[DFT-r2SCAN] Mg6Rh2Ag (P42/mnm): ε_2^inter(3 eV) = 11, ε_2^inter(5 eV) = 3.8
[DFT-r2SCAN] VCrC (Fdd2): total magnetic moment per atom = 0.00 μB per atom
[r2SCAN+U shifted to the HSE06 gap] Li2InVF6 (P1): lowest photon energy with direct absorption coefficient α_dir ≥ 1 μm⁻¹ = 3.39 eV, calculated optical absorption onset relative to E_g = 0.13 eV, lowest photon energy with direct absorption coefficient α_dir ≥ 10 μm⁻¹ = 6.08 eV, α_direct at λ = 589 nm = 0.00 per μm, η_max of an ideal 0.5 μm thick solar cell (direct transitions only) = 0.5 %
[DFT-HSE06] Rh3InSnSe2 (R-3m): calculated bandgap energy = 0.00 eV